DFT results

Na5CmO5 [C2/m] by r²SCAN → total magnetization 5 μB per formula unit, μ0M 0.38 T, Fermi-level spin polarization 100 %
CmBrCl2 [Pm] by r²SCAN+rVV10 → total magnetization 0.00 μB per formula unit
Tl5CmS4 [C2/m] by r²SCAN+rVV10 → total magnetization 0.00 μB per formula unit
LuCmV2O8 [I-4m2] by r²SCAN → total magnetization 7 μB per formula unit, μ0M 0.50 T
Ac3CmZr4O14 [R-3m] by r²SCAN → total magnetization 7 μB per formula unit, μ0M 0.25 T
Y3CmS6 [P21/m] by r²SCAN → total magnetization 0.00 μB per formula unit
CmOI [P4/nmm] by r²SCAN+rVV10 → total magnetization 0.00 μB per formula unit
Gd3Fe4CmO12 [Pm] by r²SCAN+U → total magnetization 0.00 μB per formula unit
Cm2O2(CN2) [P-3m1] by r²SCAN → total magnetization 0.00 μB per formula unit
Cm(NO3)(SO4)·3H2O [P21/m] by r²SCAN+rVV10 → total magnetization 0.00 μB per formula unit
InCmCl6 [C2] by r²SCAN+rVV10 → total magnetization 7 μB per formula unit, μ0M 0.35 T
Cm2PN4 [Pnma] by r²SCAN → total magnetization 13 μB per formula unit, μ0M 1.69 T, Fermi-level spin polarization 100 %
Eu3CmV4O16 [C222] by r²SCAN → total magnetization 25 μB per formula unit, μ0M 0.87 T
CmAuAl4Ge2 [R-3m] by r²SCAN → total magnetization 7.11 μB per formula unit, μ0M 0.52 T, Fermi-level spin polarization 3 %
FrCmCl4 [P-1] by r²SCAN+rVV10 → total magnetization 0.00 μB per formula unit
PdCm4O7 [P-1] by r²SCAN → total magnetization 0.00 μB per formula unit
YbCmO4 [R-3m] by r²SCAN → total magnetization 4 μB per formula unit, μ0M 0.62 T, Fermi-level spin polarization 100 %
KNaCmNbO5 [P4/nmm] by r²SCAN → total magnetization 0.00 μB per formula unit
CeCm4N5 [R-3m] by r²SCAN → total magnetization 27.48 μB per formula unit, μ0M 2.00 T, Fermi-level spin polarization -53 %
Na5Cm4Si4O17 [I-4] by r²SCAN → total magnetization 27 μB per formula unit, μ0M 0.83 T
CmRe2O8 [Fm-3m] by r²SCAN → total magnetization 6.49 μB per formula unit, μ0M 0.34 T, Fermi-level spin polarization -52 %
Rb2CmCl5 [Pnma] by r²SCAN+rVV10 → total magnetization 0.00 μB per formula unit
CmCH [C2/m] by r²SCAN → total magnetization 0.00 μB per formula unit
Cs2NaCmAt6 [Fm-3m] by r²SCAN+rVV10 → total magnetization 0.00 μB per formula unit
NaCmMo2O8 [I-4] by r²SCAN → total magnetization 0.00 μB per formula unit
Na3CmI6 [C2] by r²SCAN+rVV10 → total magnetization 7 μB per formula unit, μ0M 0.21 T
Cm2Ni2Cu [Immm] by r²SCAN → total magnetization 0.00 μB per formula unit
Sr2MnCmO6 [P21/c] by r²SCAN+U → total magnetization 9 μB per formula unit, μ0M 0.79 T, Fermi-level spin polarization 100 %
RaCmCl5 [C2/c] by r²SCAN+rVV10 → total magnetization 7 μB per formula unit, μ0M 0.43 T
Ra2AlCmO5 [P21/m] by r²SCAN → total magnetization 0.00 μB per formula unit
BiCmV2O8 [I-4m2] by r²SCAN → total magnetization 7 μB per formula unit, μ0M 0.48 T
CaMnCmTiO6 [Pc] by r²SCAN+U → total magnetization 3 μB per formula unit, μ0M 0.30 T